First-principles data

BiMnO(AsO4) (P-1, no. 2), (001) surface, O-terminated, with As beneath
functional: r2SCAN+U
surface energy γ: 0.7 J/m²

Ca2YGaTe5 (Cmc21), (010) surface, ending in Te over Te
functional: r2SCAN+rVV10
surface energy γ: 0.4 J/m²

tantalum arsenide Ta3As (C2/c, no. 15), (20-1) surface, Ta-terminated, with As beneath
functional: DFT-r2SCAN
surface energy γ: 2.4 J/m²

Rb2VO(P2O7) (P212121, no. 19), (011) surface, terminated by O (out of 3 O), with 2 O (out of 3 O) and RbO beneath
functional: r2SCAN+U
surface energy γ: 0.7 J/m²

lanthanum niobium oxide La3NbO7 (Pnma, no. 62), (010) surface, La-terminated, with 2 O beneath
functional: DFT-r2SCAN
surface energy γ: 1.4 J/m²

CaPdPt2O6 (Cmmm), (001) surface, ending in half a plane of Pt2O2 over CaPdO4
functional: DFT-r2SCAN
surface energy γ: 1.9 J/m²

YNi5 (P6/mmm), (10-11) surface, ending in half a plane of Ni over Ni and YNi2
functional: DFT-r2SCAN
surface energy γ: 2.2 J/m²

lanthanum zirconium sulfide La2ZrS5 (Pnma, no. 62), (001) surface, terminated by 3 S, with S, Zr, La2S, La2S, Zr, S, 3 S and 2 S beneath
functional: DFT-r2SCAN
surface energy γ: 0.6 J/m²

orthorhombic Ni4Nb2O9 (Pbcn, no. 60), (100) surface, Ni2O2-terminated, with O beneath
functional: r2SCAN+U
surface energy γ: 1.2 J/m²

beta-AgCuPO4, (001) surface, Cu-terminated, with 2 O beneath
functional: DFT-r2SCAN
surface energy γ: 0.6 J/m²

Magnéli phase V6O11, (103) surface, terminated by 2 O, with 2 O and 2 O beneath
functional: DFT-r2SCAN
surface energy γ: 1.0 J/m²

TlCu2S2 (I4/mmm), (101) surface, ending in half a plane of Tl over Cu
functional: DFT-r2SCAN
surface energy γ: 0.4 J/m²

Cs2AgCl3 (Pnma), (001) surface, ending in Cs over Cl
functional: r2SCAN+rVV10
surface energy γ: 0.3 J/m²

lanthanum aluminum germanide La2Al2Ge (Cmcm, no. 63), (001) surface, La2Al2Ge-terminated, with La2Al2Ge beneath
functional: DFT-r2SCAN
surface energy γ: 1.2 J/m²

CoTe2 (P-3m1), (0001) surface, ending in Te over Co
functional: r2SCAN+rVV10
surface energy γ: 0.3 J/m²

PrMgPt (P-62m), (10-10) surface, ending in Pr over Pt
functional: DFT-r2SCAN
surface energy γ: 1.1 J/m²